{"compound": "In_2 cluster adsorbed on Mo(110)", "system": "lowest-energy isomer identified, without surface reaction", "method": "r2SCAN+rVV10", "remark": "this method missed its lab check", "energy gain per atom on clustering of isolated adatoms (positive if clustering is favourable) [eV]": 0.13, "reaction energy for cluster(N) → cluster(N−1) + isolated adatom, all adsorbed [eV]": 0.26, "per-atom atomization energy of the supported cluster, to free atoms and the bare surface [eV]": 3.47}
{"compound": "6-atom Cu cluster on TiN(111), with a full layer of O in the places of the next N, and H on one O in three", "system": "lowest-energy isomer identified, without surface reaction", "method": "r2SCAN+rVV10", "remark": "this method missed its lab check; the intact adatom is only metastable; rests on an intact structure that is metastable against reacting with the surface; an idealized termination", "energy gain per atom on clustering of isolated adatoms (positive if clustering is favourable) [eV]": 1.43, "reaction energy for cluster(N) → cluster(N−1) + isolated adatom, all adsorbed [eV]": 1.96}
{"compound": "Ni_2 supported on CH3-passivated Si(111), every top-layer Si atom capped by a single CH3", "system": "lowest-energy isomer identified, without surface reaction", "method": "HSE06+D3(BJ)//r2SCAN+rVV10", "remark": "the same calculation in r2SCAN+rVV10 missed its lab check; an atom lies within the surface; may include a change of the surface itself; includes the cost of raising sunken adatoms to the surface", "energy gain per atom on clustering of isolated adatoms (positive if clustering is favourable) [eV]": -0.74, "reaction energy for cluster(N) → cluster(N−1) + isolated adatom, all adsorbed [eV]": -1.49}
{"compound": "5-atom rhodium nucleus on α-cristobalite SiO2(101) bearing 4.9 single (non-geminal) silanols per nm²", "system": "lowest-energy isomer identified, without surface reaction", "method": "PBEsol", "remark": "the same calculation in r2SCAN+rVV10 missed its lab check; may include a change of the surface itself; rests on an intact structure that is metastable against reacting with the surface; a cluster changed between flat and heaped in this method", "energy gain per atom on clustering of isolated adatoms (positive if clustering is favourable) [eV]": 1.91, "reaction energy for cluster(N) → cluster(N−1) + isolated adatom, all adsorbed [eV]": 2.71, "per-atom energy with the bulk metal as zero [eV]": 2.93, "per-atom atomization energy of the supported cluster, to free atoms and the bare surface [eV]": 3.75}
{"compound": "a 3-atom Ni cluster on graphene", "system": "lowest form found, unreacted with the surface", "method": "PBEsol", "remark": "the same calculation in r2SCAN+rVV10 missed its lab check", "energy gain per atom on clustering of isolated adatoms (positive if clustering is favourable) [eV]": 0.72, "reaction energy for cluster(N) → cluster(N−1) + isolated adatom, all adsorbed [eV]": 1.75, "per-atom energy with the bulk metal as zero [eV]": 2.64, "per-atom atomization energy of the supported cluster, to free atoms and the bare surface [eV]": 2.82}
{"compound": "GaAs(110)-supported Au_4 cluster (bare support)", "system": "lowest-energy isomer identified, without surface reaction", "method": "HSE06+D3(BJ)//r2SCAN+rVV10", "remark": "the same calculation in r2SCAN+rVV10 missed its lab check; the flat form isn't level", "energy gain per atom on clustering of isolated adatoms (positive if clustering is favourable) [eV]": 0.59, "per-atom atomization energy of the supported cluster, to free atoms and the bare surface [eV]": 2.85, "E_frag (2 + 2 atoms, fragments adsorbed) [eV]": 0.36}
{"compound": "Pt_6/ML-WS2 (ML = monolayer)", "system": "lowest-energy isomer identified, without surface reaction", "method": "r2SCAN+rVV10", "remark": "this method missed its lab check", "energy gain per atom on clustering of isolated adatoms (positive if clustering is favourable) [eV]": 1.33, "reaction energy for cluster(N) → cluster(N−1) + isolated adatom, all adsorbed [eV]": 1.99, "per-atom energy with the bulk metal as zero [eV]": 2.00, "per-atom atomization energy of the supported cluster, to free atoms and the bare surface [eV]": 4.11, "E_frag (4 + 2 atoms, fragments adsorbed) [eV]": 2.79, "E_frag (3 + 3 atoms, fragments adsorbed) [eV]": 3.16}
{"compound": "Au_5 cluster adsorbed on Ag(111)", "system": "lowest-energy isomer identified, without surface reaction", "method": "PBEsol", "remark": "the same calculation in r2SCAN+rVV10 missed its lab check; a larger cell may hold a lower, longer shape", "energy gain per atom on clustering of isolated adatoms (positive if clustering is favourable) [eV]": 0.29, "reaction energy for cluster(N) → cluster(N−1) + isolated adatom, all adsorbed [eV]": 0.52, "per-atom energy with the bulk metal as zero [eV]": 0.46, "per-atom atomization energy of the supported cluster, to free atoms and the bare surface [eV]": 3.27, "E_frag (3 + 2 atoms, fragments adsorbed) [eV]": 0.73}
{"compound": "Rh_4/θ-TaN(0001)-Ta (clean surface, Ta-terminated)", "system": "lowest-energy isomer identified, without surface reaction", "method": "r2SCAN+rVV10", "remark": "this method missed its lab check; a larger cell may hold a lower, longer shape; the program warned about an electronic state; the slab's magnetism may be an artefact", "energy gain per atom on clustering of isolated adatoms (positive if clustering is favourable) [eV]": -0.04, "reaction energy for cluster(N) → cluster(N−1) + isolated adatom, all adsorbed [eV]": -0.06, "per-atom energy with the bulk metal as zero [eV]": -0.92, "per-atom atomization energy of the supported cluster, to free atoms and the bare surface [eV]": 6.71, "E_frag (2 + 2 atoms, fragments adsorbed) [eV]": 0.08}
{"compound": "MgO(100)-supported Cu_6 cluster (bare support)", "system": "lowest-energy isomer identified, without surface reaction", "method": "r2SCAN+rVV10", "remark": "this method missed its lab check", "energy gain per atom on clustering of isolated adatoms (positive if clustering is favourable) [eV]": 1.31, "reaction energy for cluster(N) → cluster(N−1) + isolated adatom, all adsorbed [eV]": 2.10, "per-atom energy with the bulk metal as zero [eV]": 1.46, "per-atom atomization energy of the supported cluster, to free atoms and the bare surface [eV]": 2.68, "E_frag (4 + 2 atoms, fragments adsorbed) [eV]": 2.42, "E_frag (3 + 3 atoms, fragments adsorbed) [eV]": 2.91}
{"compound": "Rh_6 cluster adsorbed on Ti(0001)", "system": "lowest-energy isomer identified, without surface reaction", "method": "PBEsol", "remark": "the same calculation in r2SCAN+rVV10 missed its lab check; includes a change of the slab's own moment; a larger cell may hold a lower, longer shape; the program warned about an electronic state; the slab's magnetism may be an artefact", "energy gain per atom on clustering of isolated adatoms (positive if clustering is favourable) [eV]": -0.05, "reaction energy for cluster(N) → cluster(N−1) + isolated adatom, all adsorbed [eV]": -0.02}
{"compound": "Ru_6 cluster adsorbed on Ta(110)", "system": "lowest-energy isomer identified, without surface reaction", "method": "r2SCAN+rVV10", "remark": "this method missed its lab check", "energy gain per atom on clustering of isolated adatoms (positive if clustering is favourable) [eV]": -0.13, "reaction energy for cluster(N) → cluster(N−1) + isolated adatom, all adsorbed [eV]": -0.17, "per-atom energy with the bulk metal as zero [eV]": -0.11, "per-atom atomization energy of the supported cluster, to free atoms and the bare surface [eV]": 6.78, "E_frag (4 + 2 atoms, fragments adsorbed) [eV]": -0.07, "E_frag (3 + 3 atoms, fragments adsorbed) [eV]": 0.01}
{"compound": "Ni_4/m-HfO2(-111) (clean surface)", "system": "lowest-energy isomer identified, without surface reaction", "method": "PBEsol", "remark": "the same calculation in r2SCAN+rVV10 missed its lab check; rests on an intact structure that is metastable against reacting with the surface", "energy gain per atom on clustering of isolated adatoms (positive if clustering is favourable) [eV]": 1.34, "reaction energy for cluster(N) → cluster(N−1) + isolated adatom, all adsorbed [eV]": 2.02}
{"compound": "Rh_6/ML-MoS2 (ML = monolayer)", "system": "lowest-energy isomer identified, without surface reaction", "method": "r2SCAN+rVV10", "remark": "this method missed its lab check", "energy gain per atom on clustering of isolated adatoms (positive if clustering is favourable) [eV]": 0.84, "reaction energy for cluster(N) → cluster(N−1) + isolated adatom, all adsorbed [eV]": 1.37, "per-atom energy with the bulk metal as zero [eV]": 1.97, "per-atom atomization energy of the supported cluster, to free atoms and the bare surface [eV]": 3.82, "E_frag (4 + 2 atoms, fragments adsorbed) [eV]": 1.61}
{"compound": "ZrN(100)-supported Ru_4 cluster (bare support)", "system": "lowest-energy isomer identified, without surface reaction", "method": "PBEsol", "remark": "the same calculation in r2SCAN+rVV10 missed its lab check", "energy gain per atom on clustering of isolated adatoms (positive if clustering is favourable) [eV]": 0.54, "reaction energy for cluster(N) → cluster(N−1) + isolated adatom, all adsorbed [eV]": 0.52, "per-atom energy with the bulk metal as zero [eV]": 1.86, "per-atom atomization energy of the supported cluster, to free atoms and the bare surface [eV]": 5.90, "E_frag (2 + 2 atoms, fragments adsorbed) [eV]": 0.72}
{"compound": "Rh_2 cluster adsorbed on Al(111)", "system": "most stable isomer identified, with any surface reaction", "method": "PBEsol", "remark": "the same calculation in r2SCAN+rVV10 missed its lab check; it reacts with the surface, and a lower structure may well be missing", "energy gain per atom on clustering of isolated adatoms (positive if clustering is favourable) [eV]": 0.10, "per-atom energy with the bulk metal as zero [eV]": 0.14, "per-atom atomization energy of the supported cluster, to free atoms and the bare surface [eV]": 6.53}
{"compound": "cluster of 6 Pt atoms on Ru(0001) precovered with 0.25 ML of O at hcp sites in a (2×2) pattern", "system": "lowest-energy isomer identified, without surface reaction", "method": "PBEsol", "remark": "the same calculation in r2SCAN+rVV10 missed its lab check; a larger cell may hold a lower, longer shape; rests on an intact structure that is metastable against reacting with the surface", "energy gain per atom on clustering of isolated adatoms (positive if clustering is favourable) [eV]": 0.49, "reaction energy for cluster(N) → cluster(N−1) + isolated adatom, all adsorbed [eV]": 0.70, "per-atom energy with the bulk metal as zero [eV]": 0.79, "E_frag (4 + 2 atoms, fragments adsorbed) [eV]": 1.03, "E_frag (3 + 3 atoms, fragments adsorbed) [eV]": 0.73}
{"compound": "TaC(100)-supported Ta_5 cluster (bare support)", "system": "lowest-energy isomer identified, without surface reaction", "method": "RPBE", "remark": "the same calculation in r2SCAN+rVV10 missed its lab check", "energy gain per atom on clustering of isolated adatoms (positive if clustering is favourable) [eV]": 1.65, "reaction energy for cluster(N) → cluster(N−1) + isolated adatom, all adsorbed [eV]": 1.40, "per-atom energy with the bulk metal as zero [eV]": 1.34, "per-atom atomization energy of the supported cluster, to free atoms and the bare surface [eV]": 6.14}
{"compound": "cluster of 5 Sb atoms on a 1L h-BN sheet", "system": "lowest-energy isomer identified, without surface reaction", "method": "PBEsol", "remark": "the same calculation in r2SCAN+rVV10 missed its lab check; a cluster changed between flat and heaped in this method", "energy gain per atom on clustering of isolated adatoms (positive if clustering is favourable) [eV]": 2.44, "reaction energy for cluster(N) → cluster(N−1) + isolated adatom, all adsorbed [eV]": 1.77, "per-atom atomization energy of the supported cluster, to free atoms and the bare surface [eV]": 2.49, "E_frag (3 + 2 atoms, fragments adsorbed) [eV]": 2.57}
{"compound": "Nb_2 cluster adsorbed on W(110)", "system": "lowest-energy isomer identified, without surface reaction", "method": "RPBE", "remark": "the same calculation in r2SCAN+rVV10 missed its lab check", "energy gain per atom on clustering of isolated adatoms (positive if clustering is favourable) [eV]": 0.19, "reaction energy for cluster(N) → cluster(N−1) + isolated adatom, all adsorbed [eV]": 0.37, "per-atom energy with the bulk metal as zero [eV]": 0.21, "per-atom atomization energy of the supported cluster, to free atoms and the bare surface [eV]": 6.17}
{"compound": "Re_6/ML-WSe2 (ML = monolayer)", "system": "lowest-energy isomer identified, without surface reaction", "method": "rev-vdW-DF2", "remark": "the same calculation in r2SCAN+rVV10 missed its lab check; rests on an intact structure that is metastable against reacting with the surface", "energy gain per atom on clustering of isolated adatoms (positive if clustering is favourable) [eV]": 3.88, "reaction energy for cluster(N) → cluster(N−1) + isolated adatom, all adsorbed [eV]": 5.39, "E_frag (4 + 2 atoms, fragments adsorbed) [eV]": 6.46, "E_frag (3 + 3 atoms, fragments adsorbed) [eV]": 6.81}
{"compound": "a 4-atom Co cluster on monolayer 1T-HfS2", "system": "lowest form found, unreacted with the surface", "method": "rev-vdW-DF2", "remark": "the same calculation in r2SCAN+rVV10 missed its lab check; the flat form isn't level", "energy gain per atom on clustering of isolated adatoms (positive if clustering is favourable) [eV]": -0.04, "per-atom energy with the bulk metal as zero [eV]": 1.22, "per-atom atomization energy of the supported cluster, to free atoms and the bare surface [eV]": 3.95}
{"compound": "Cu_4 cluster adsorbed on Pt(111)", "system": "lowest-energy isomer identified, without surface reaction", "method": "PBEsol", "remark": "the same calculation in r2SCAN+rVV10 missed its lab check", "energy gain per atom on clustering of isolated adatoms (positive if clustering is favourable) [eV]": 0.22, "reaction energy for cluster(N) → cluster(N−1) + isolated adatom, all adsorbed [eV]": 0.34, "per-atom energy with the bulk metal as zero [eV]": 0.26, "per-atom atomization energy of the supported cluster, to free atoms and the bare surface [eV]": 3.82, "E_frag (2 + 2 atoms, fragments adsorbed) [eV]": 0.64}
{"compound": "6-atom rhodium cluster supported on bare β-Mo2N(001)", "system": "lowest-energy isomer identified, without surface reaction", "method": "r2SCAN+rVV10", "remark": "this method missed its lab check; the program warned about an electronic state; the slab's magnetism may be an artefact; the flat form isn't level", "energy gain per atom on clustering of isolated adatoms (positive if clustering is favourable) [eV]": 0.03, "reaction energy for cluster(N) → cluster(N−1) + isolated adatom, all adsorbed [eV]": -0.27, "per-atom energy with the bulk metal as zero [eV]": 0.62, "per-atom atomization energy of the supported cluster, to free atoms and the bare surface [eV]": 5.17}
{"compound": "a 4-atom Al cluster on bare β-Si3N4(0001)", "system": "lowest form found, unreacted with the surface", "method": "HSE06+D3(BJ)//r2SCAN+rVV10", "remark": "the same calculation in r2SCAN+rVV10 missed its lab check; the program warned about an electronic state; the surface is metastable, as it has a lower form", "energy gain per atom on clustering of isolated adatoms (positive if clustering is favourable) [eV]": -0.56}
{"compound": "Cu_5 cluster adsorbed on Rh(111)", "system": "lowest-energy isomer identified, without surface reaction", "method": "PBEsol", "remark": "the same calculation in r2SCAN+rVV10 missed its lab check", "energy gain per atom on clustering of isolated adatoms (positive if clustering is favourable) [eV]": 0.38, "reaction energy for cluster(N) → cluster(N−1) + isolated adatom, all adsorbed [eV]": 0.58, "per-atom energy with the bulk metal as zero [eV]": 0.27, "per-atom atomization energy of the supported cluster, to free atoms and the bare surface [eV]": 3.80, "E_frag (3 + 2 atoms, fragments adsorbed) [eV]": 0.81}
{"compound": "α-Al2O3(0001)-supported Mo_6 cluster (bare support)", "system": "lowest-energy isomer identified, without surface reaction", "method": "PBEsol", "remark": "the same calculation in r2SCAN+rVV10 missed its lab check", "energy gain per atom on clustering of isolated adatoms (positive if clustering is favourable) [eV]": 3.19, "per-atom energy with the bulk metal as zero [eV]": 2.34, "per-atom atomization energy of the supported cluster, to free atoms and the bare surface [eV]": 4.78, "E_frag (4 + 2 atoms, fragments adsorbed) [eV]": 4.01, "E_frag (3 + 3 atoms, fragments adsorbed) [eV]": 3.61}
{"compound": "In_4 cluster adsorbed on Co(0001)", "system": "lowest-energy isomer identified, without surface reaction", "method": "r2SCAN+rVV10", "remark": "this method missed its lab check", "energy gain per atom on clustering of isolated adatoms (positive if clustering is favourable) [eV]": 0.08, "reaction energy for cluster(N) → cluster(N−1) + isolated adatom, all adsorbed [eV]": 0.17, "per-atom atomization energy of the supported cluster, to free atoms and the bare surface [eV]": 3.28, "E_frag (2 + 2 atoms, fragments adsorbed) [eV]": 0.24}
{"compound": "α-MoO3(010)-supported Ir_2 cluster (bare support)", "system": "lowest-energy isomer identified, without surface reaction", "method": "r2SCAN+rVV10", "remark": "this method missed its lab check", "energy gain per atom on clustering of isolated adatoms (positive if clustering is favourable) [eV]": 0.31, "reaction energy for cluster(N) → cluster(N−1) + isolated adatom, all adsorbed [eV]": 0.62, "per-atom energy with the bulk metal as zero [eV]": 2.97, "per-atom atomization energy of the supported cluster, to free atoms and the bare surface [eV]": 4.61}